First-principles data

[r2SCAN+rVV10] adsorbate-free Y2O3(111) in the bixbyite structure, surface O atom (bonded to 3 Y, and to Mo of the adsorbate; 0.1 Å below the adsorbate-free surface's top heavy atom; one of 2 alike) beside reacted MoO2Cl2 (split into ClMoO2 (on O and Y) and Cl (on Y)), θ = 0.52 nm⁻² (remark: other products may be lower): shortest bond length O-Y = 2.32 Å, longest bond length O-Y = 2.72 Å, bond length O-Mo (to the adsorbate) = 2.00 Å